First-principles data

Task: estimate the DFT (PBEsol) result for PtTiGa in P63/mmc.
Answer: electronic density of states near the Fermi level (within about 0.2 eV) 1.020 states/eV per atom

Task: estimate the DFT (PBEsol) result for chalcopyrite CdSnAs2 in I-42d (+1.6% biaxial strain in the (110) plane) (remark: without LO-TO splitting).
Answer: highest phonon wavenumber at q = 0 (without LO–TO splitting) 216 cm-1

Q: What does SevenNet-l3i5 (machine-learned potential) give for CeZrPd2Sb2 in C2/m (+3% uniaxial strain along [11-20])?
A: The volume per atom is 22.3 Å³ per atom.

Task: estimate the r2SCAN meta-GGA result for NaScCuAgCl6 in R3.
Answer: E_form -1.63 eV/atom

Q: What does HSEsol give for AgInSn2 in P4/mmm?
A: The theoretical band-gap energy is 0.00 eV.

Q: What does HSE06 hybrid DFT give for W3Mn in Cmmm?
A: The theoretical band-gap energy is 0.00 eV.

Task: estimate the r2SCAN meta-GGA result for NbW3Al4 in Pm (on the lattice of Ti3NbAl4).
Answer: lowest q = 0 optical phonon frequency ν_opt (minus sign if imaginary) 37.34 cm-1

Q: What does DFT (PBEsol) give for La2YScO6 in R3?
A: The static dielectric constant ε0 is 21.5.

Q: What does HSE06 hybrid DFT give for SrZnInSi2 in Imm2?
A: The lowest q = 0 optical phonon frequency ν_opt (minus sign if imaginary) is 64.92 cm-1.

Task: estimate the HSE06 hybrid DFT result for Mo3CuAl2 in P2/m (remark: doubtful: it includes the strain energy of another functional's geometry).
Answer: E_form 0.01 eV/atom

Q: What does r2SCAN meta-GGA give for MgScPt in Cmcm (-4.5% biaxial strain in the (001) plane)?
A: The maximum distance from Pt to its first-shell neighbors is 3.037 Å and the (001) out-of-plane strain is 5.603 %.

Task: estimate the PET-OMat-S (machine-learned potential) result for Ca2Fe4B4ON in Cmmm.
Answer: G_VRH 59.86 GPa, Young's modulus (Voigt–Reuss–Hill average) 144.1 GPa, VRH Poisson's ratio 0.204, vL (polycrystal) 6.050 km s⁻¹, transverse elastic wave velocity in the polycrystal 3.690 km s⁻¹ and Debye temperature derived from elastic moduli 532.0 K

Task: estimate the r2SCAN meta-GGA result for MgCd2Zn2O5 in R3m.
Answer: lowest q = 0 optical phonon frequency ν_opt (minus sign if imaginary) 32.35 cm-1

Q: What does HSE06 hybrid DFT give for CoCu5 in P4/mmm?
A: The theoretical band-gap energy is 0.00 eV.

Task: estimate the DFT (PBEsol) result for CdPbF6 in R-3.
Answer: lowest q = 0 optical phonon frequency ν_opt (minus sign if imaginary) 92.41 cm-1

Task: estimate the r2SCAN meta-GGA result for HfTaNb in P3m1.
Answer: resistivity ρ at 300 K 62.3 μΩ cm